Calculated properties

Compound & Method & Remark & Result \\
\hline
glassy C-H-Si (34 at.% H and 31 at.% Si, balance C, mass density 2.326 g cm⁻³) & r2SCAN+rVV10 & a learned potential made the glass; this method failed its lab check; its conductivities tend to be low & κ_AF at 600 K 1.18 W/m-K \\
glassy Ga0.19Ge0.47Se0.34 & r2SCAN+rVV10 & a learned potential made the glass; this method failed its lab check; its conductivities tend to be low & κ_AF at 600 K 0.287 W/m-K \\
glassy Ge0.28Te0.6Se0.12 & r2SCAN+rVV10 & a learned potential made the glass; this method failed its lab check; its conductivities tend to be low & κ_AF at 100 K 0.121 W/m-K; κ_AF at 150 K 0.125 W/m-K; κ_AF at 200 K 0.127 W/m-K; κ_AF at 250 K 0.128 W/m-K; κ_AF at 400 K 0.129 W/m-K; κ_AF at 500 K 0.129 W/m-K \\
glassy Si–B–C (5 at.% Si, 10 at.% B and 85 at.% C, mass density 3.046 g cm⁻³) & r2SCAN+rVV10 & a learned potential made the glass; this method failed its lab check; its conductivities tend to be low & κ_AF at 100 K 0.446 W/m-K; κ_AF at 150 K 0.851 W/m-K; κ_AF at 200 K 1.26 W/m-K; κ_AF at 250 K 1.64 W/m-K; κ_AF at 400 K 2.42 W/m-K; κ_AF at 500 K 2.72 W/m-K \\
glassy Ga–Zn–O (28.6 at.% Ga, 14.3 at.% Zn and 57.1 at.% O) & r2SCAN+rVV10 & a learned potential made the glass; this method failed its lab check; its conductivities tend to be low & κ_AF at 600 K 0.931 W/m-K \\
amorphous Al51Ti49 oxide & r2SCAN+rVV10 & a learned potential made the glass; this method failed its lab check; its conductivities tend to be low & κ_AF at 600 K 1.62 W/m-K \\
glassy SiLaOxNy (Si:La = 67:33, O:N = 45:55) & r2SCAN+rVV10 & a learned potential made the glass; this method failed its lab check; its conductivities tend to be low & κ_AF at 600 K 0.899 W/m-K \\
glassy Sn0.76Mg0.24O1.76 & r2SCAN+rVV10 & a learned potential made the glass; this method failed its lab check; its conductivities tend to be low & κ_AF at 600 K 0.964 W/m-K \\